First-principles data

Compound; Symmetry; Case; Functional; Remark; Computed bandgap [eV]
Ti2NbAl5; I4/mmm; -; HISS; -; 0.00
Ba3Bi3LiO12Sr; R-3m; -; HSE06; -; 2.09
H6K2Mn(110); Fm-3m; 11.4 Å thick; LDA; -; 1.74
La2RuSi(11-20); R3m; 6.3 Å thick; r2SCAN; -; 0.00
Mo8Nb2W; C2/m; -; r²SCAN+rVV10; -; 0.00
Mo6PbSn; Pm-3; -; AM05; -; 0.00
TaVWSi6; Fmm2; (010) surface, 4.0 Å film; HSE06; -; 0.00
CsMnBr3 (cesium manganese bromide); P63/mmc; -; HSE06; not the ground state; 3.88
S4SnTe; P2/m; atomically thin sheet, 2 layers thick; HSE06+D3; -; 1.38
IrRh3V6; Amm2; -; PBEsol; -; 0.00
Pd4Pt2TiZr; P4/mmm; -; HSE06; -; 0.00
Hf3RuZn2; P4/mmm; -; r²SCAN+SOC; -; 0.00
Ba2Ni2Rh; R-3m; -; v2-sregTM; -; 0.00
MoSe6VW; Cm; atomically thin sheet, 2 layers thick; HSE06+D3(BJ); -; 0.59
Hf2AlSi2; Immm; -; HSE06; -; 0.00
Lu2S2Te; Immm; -; SCAN; -; 1.97
As6Ca3Hf2Y(010); C2/m; 5.9 Å thick; r²SCAN+SOC; -; 0.00
La3BiSe2; P-3m1; (10-10) surface, 11.4 Å film; SCAN+rVV10; -; 0.00
Pd3Au3Ag3InSn5; R3; -; HISS; -; 0.00
GaAlAsSb; Cm; -; LDA; -; 0.00
C2S2Ti3Zr(11-20); P3m1; 4.8 Å thick; HSE06; -; 0.00
CuIn4Pt2(10-11); R-3m; 11.0 Å thick; HSEsol; -; 0.00
PbTe2; Pa-3; -; HSEsol; -; 0.67
GaLa3O(110); P4/mmm; 5.3 Å thick; HSE06; -; 0.00
InN2Sc(010); Pmc21; 18.3 Å thick; HISS; -; 2.71
As2GaK2Na; -; (010)-cut slab, approximately 7 Å thick; HSE06; -; 1.27
Ga3Hf3Zn(100); C2/m; 9.5 Å thick; PBEsol; -; 0.00
GdPdTl; P-62m; -; HSE06; -; 0.00
Ca2CdMgP4Sr2; Cm; -; DSH; -; 1.98
InIr2Zr(100); I4/mmm; 4.3 Å thick; r2SCAN; -; 0.00
CdMg5S6(010); C2/m; 16.6 Å thick; HSE06; -; 2.38
As2PtY2(11-20); P63mc; 8.5 Å thick; HSE06; -; 0.40